Calculated properties

At the r²SCAN + SOC level, ZrBr2 (R3m) shows a SOC-induced valence-band spin splitting of 73 meV and a conduction-band spin splitting of 7 meV.
According to r²SCAN + SOC, (H3O)Cl (R3m) has a SOC-induced valence-band spin splitting of 0.00 meV and a conduction-band spin splitting of 0.00 meV.
According to r²SCAN + SOC, NaCd₂AlSe₄ (I-42m) has a SOC-induced valence-band spin splitting of 0.00 meV, an α (VB spin splitting) of 0.11 eV Å and a conduction-band spin splitting of 0.00 meV.
According to r²SCAN + SOC, Cs₃Na₂Br₅ (Immm) has a SOC-induced valence-band spin splitting of 0.00 meV, an α (VB spin splitting) of 0.00 eV Å, a conduction-band spin splitting of 0.00 meV and a spin-splitting coefficient α for conduction electrons of 0.00 eV Å.
At the r²SCAN + SOC level, Sr3GaSb3 (P21/c) shows a SOC-induced valence-band spin splitting of 0.00 meV, an α (VB spin splitting) of 0.00 eV Å, a conduction-band spin splitting of 0.00 meV and a spin-splitting coefficient α for conduction electrons of 0.00 eV Å.
According to r²SCAN + SOC, SrCa₂(TeO₃)₃ (P2₁) has a SOC-induced valence-band spin splitting of 0.00 meV and a conduction-band spin splitting of 5 meV.
At the r²SCAN + SOC level, Sr3ZrSi2O9 (P21/c) shows a SOC-induced valence-band spin splitting of 0.00 meV, an α (VB spin splitting) of 0.00 eV Å, a conduction-band spin splitting of 0.00 meV and a spin-splitting coefficient α for conduction electrons of 0.00 eV Å.
According to r²SCAN + SOC, Rb₂SiOS₂ (C2/m) has a SOC-induced valence-band spin splitting of 0.00 meV, an α (VB spin splitting) of 0.00 eV Å, a conduction-band spin splitting of 0.00 meV and a spin-splitting coefficient α for conduction electrons of 0.00 eV Å.